{"compound": "amorphous InGaZnO4 with a low mass density of 5.53 g cm⁻³", "system": "O atom (bonded to 2 In, 1 Ga and 1 Zn; 3.20 Å from the defect) at an O vacancy (charge 0; the missing O was bonded to 1 In, 2 Ga and 1 Zn; nearest metals Zn at 1.5 Å, Ga at 1.7 Å, Ga at 2.3 Å, In at 2.4 Å and Ga at 3.7 Å)", "method": "HSE06 on r²SCAN geometries", "remark": "such values missed their lab check; a learned potential made the glass", "¹⁷O quadrupole coupling constant (C_Q) [MHz]": 4.24}